{"compound": "monoclinic zirconia", "space_group": "P2₁/c", "system": "Ba dopant on a Zr site, charge -1, spin 1/2, about C1 symmetry, nucleus: O with 2 Zr at 2.01 to 2.08 Å, 1 O at 2.05 Å and 1 Ba at 2.46 Å, 2.05 Å from the atom with the most spin", "method": "DD-PBE0 on HSE06 geometries", "remark": "this charge is never the stable one", "isotropic ¹⁷O hyperfine coupling a [MHz]": -60.9, "axial ¹⁷O hyperfine coupling b (A∥ = a + 2b) [MHz]": -73.7, "quadrupole coupling eQVzz/h of ¹⁷O [MHz]": -6.65, "net spin on the atom (in its Voronoi cell) [electrons]": 0.440}
{"compound": "α-cristobalite SiO₂(101) surface with 4.9 single silanol groups per nm²", "system": "Ge atom (in C6H18Cl2GeSbSi2; bonded to 2 Cl and Sb, and to O of the surface) of the adsorbed product of the step O-GeCl3* + Sb(SiMe3)3 → O-GeCl2(Sb(SiMe3)2)* + SiMe3Cl (earlier: GeCl4 binds at O-H and loses Cl as HCl), coverage 0.61 per nm²", "method": "r²SCAN on r²SCAN+rVV10 geometries", "remark": "the product may have lower forms", "Bader charge of Ge (ground state) [e]": 1.40}
{"compound": "amorphous InGaZnO_x (In/Ga/Zn molar ratio 1/4/1)", "system": "O atom (bonded to 3 Ga at 1.86 to 1.91 Å), defect-free, quenched sample 7", "method": "r2SCAN", "remark": "such values missed their lab check; a learned potential made the glass", "quadrupole coupling C_Q of ¹⁷O [MHz]": 4.34, "field-gradient asymmetry η": 0.60}
{"compound": "OH⁻-induced Si–Si cleavage of SiH(SiH₃)₂-SiH₃ in water (cluster model for Si)", "system": "3 further explicit waters, etchant at 1 mol/L, associative path", "method": "ωB97M-V/SMD//B3LYP-D4", "remark": "this method missed its lab check", "Gibbs energy barrier at 25 °C (largest rise from the reactants or any minimum reached first) [kJ/mol]": 56.9, "log10 of the Eyring rate per bond in s⁻¹ (25 °C, 1 mol/L of etchant)": 2.8, "log10 of the second-order Eyring rate constant per bond in L mol⁻¹ s⁻¹ (25 °C, dilute limit)": 2.8}
{"compound": "BH₂ on Cl-precovered Rh(211) (5.6 Cl/nm²)", "system": "1.07 nm² cell", "method": "rev-vdW-DF2", "shortest bond from adsorbate B to surface Rh [Å]": 2.02, "shortest bond from adsorbate H to surface Rh [Å]": 1.72, "longest B-H bond length within the adsorbate [Å]": 1.45}
{"compound": "monoclinic hafnium oxide", "system": "W dopant on a Hf site next to a La dopant on a Hf site, charge -2, spin 3/2, about C1 symmetry, nucleus: Hf with 7 O at 2.06 to 2.19 Å, 3.2 Å from the atom with the most spin", "method": "HSE06", "remark": "hardly checked against measurements for such a metal; the isotropic part lacks core polarization", "isotropic ¹⁷⁷Hf hyperfine coupling a [MHz]": 7.53, "axial ¹⁷⁷Hf hyperfine coupling b (A∥ = a + 2b) [MHz]": -0.14}
{"compound": "TiN (titanium nitride)", "space_group": "Fm3̄m", "system": "ordered alloy formed by replacing 1 out of every 8 Ti atoms with Cu, neutral Ti7CuN8 cell of symmetry R3m, in tension along [100], other stresses relaxed", "method": "r2SCAN", "remark": "the cell distorts with no load, and only one orientation of that was followed", "strain energy (at 1% tensile strain) [meV/atom]": 1.0, "strain energy (at 2.5% tensile strain) [meV/atom]": 6.2, "strain energy (at 5% tensile strain) [meV/atom]": 23.4, "strain energy (at 6.2% tensile strain) [meV/atom]": 35.0, "strain energy (at 7.5% tensile strain) [meV/atom]": 47.9, "strain energy (at 8.8% tensile strain) [meV/atom]": 61.4}
{"compound": "a-Al₂O₃ on a-In₃GaZn₂O₈", "system": "Al atom (bonded to 5 O at 1.82 to 2.06 Å; 2.3 Å from the defect's centre; 5.5 Å into the amorphous Al2O3 from the other interface) at an O vacancy (charge +2; 4.2 Å into the amorphous Al2O3 from the interface) in a stack", "method": "PBEsol ΔSCF on HSE06 geometries", "remark": "atoms' shifts narrowly missed their lab check; one small model of the interface; includes a wider rearrangement of the stack; an unsure alignment; the frozen core made Al's shifts 12% off in test molecules", "core-level Al 2p binding-energy shift (relative to the mean line inside the amorphous Al2O3 without the defect) [eV]": 0.89, "initial-state part of the Al 2p shift (relative to the mean line inside the amorphous Al2O3 without the defect) [eV]": 0.81, "final-state (screening) part of the Al 2p shift (relative to the mean line inside the amorphous Al2O3 without the defect) [eV]": 0.08}
{"compound": "fluorinated (111)-oriented slab of bixbyite In₂O₃ with 10.1 × 10¹⁴ fluorine atoms per cm²", "system": "etch step HF(g) → F (on 1 In) + H (on 1 O) (HF splitting its H-F bond, starting over In and O), 1.78 nm² cell", "method": "RPBE//r²SCAN+rVV10", "remark": "not checked against measurements; the surface has many forms, and lower ones may exist", "adsorption energy before reaction (negative if bound) [eV]": -0.59, "reaction energy (from the separated reactants to the product) [eV]": 0.05}
{"compound": "aqueous [FeBr(H2O)5]⁺", "system": "octahedral, quintet", "method": "B3LYP-D4/C-PCM with no outer waters", "highest harmonic wavenumber [cm-1]": 3832}
{"compound": "gas-phase dissociative ionization e⁻ + BH(iPr)2 → BH(iPr) + iPr⁺ + 2 e⁻", "method": "PBE0-D3(BJ)//ωB97X-D3(BJ)", "remark": "not checked against measurements", "thermochemical threshold energy at 0 K [eV]": 11.34}
{"compound": "step Si₃H₈* → SiH₃SiH₂SiH₂* + H* on Cl-precovered CsCl-type RuSi(110) (Ru/Si termination, 7.2 Cl nm⁻²)", "system": "0.97 nm² cell", "method": "harmonic transition-state theory on optB88-vdW//rev-vdW-DF2", "remark": "the same calculation in rev-vdW-DF2 missed its lab check on clean surfaces' barriers; the surface itself rearranges; the layer rearranges into a higher form than its reference, and a lower one may exist; the barrier may be too high, as the path starts above the reactants' lowest state; the saddle has no imaginary mode on a rigid slab; the saddle is mainly another motion than the bond's breaking", "log10 of the backward rate constant in s⁻¹ (300 °C, per site at unit coverages)": 12.9}